Calculated properties

1. Co5Al2In in I4/mmm: r2SCAN (remark: doubtful: the cell and its end members may not have kept one structure) energy of mixing from Co5Al3 and Co5In3 in the Im-3m structure 60.03 meV/atom